DFT results

Calculations on a (100) slab of BaRhIrSn2 (P4/nmm, tetragonal) (6.9 Å thin film) with r2SCAN yield a computed band-gap energy of 0.00 eV.
Calculations on a (110) slab of ordered Hf0.2Zr0.8Zn (P4/mmm, tetragonal) (7.0 Å thin film) with optB88-vdW yield a computed band-gap energy of 0.00 eV.
Calculations on Y4Au4Si3Ge (Cm) with r2SCAN yield a computed band-gap energy of 0.00 eV.
Calculations on Al2Ge2O7 (Fd-3m, cubic) with HSE06 yield a computed band-gap energy of 4.58 eV.